RPBE gives substitutional Zr on the Na site in CuAu-type NaBi (1 of 16 replaced) (remark: doubtful: it includes the strain energy of another functional's geometry) a substitution energy of 0.12 eV. AM05 predicts that the monoclinic Fe3 Ni2(100) surface (space group #12) (5.7 Å thick film) (remark: doubtful: it includes the strain energy of another functional's geometry) has a surface energy of 2.92 J/m2.